[DFT-PBEsol] (010)-oriented SrCuCo2F8 surface in Cmmm, 10.8 Å slab (remark: doubtful: the cell isn't fully relaxed): surface formation energy = 0.3 J/m2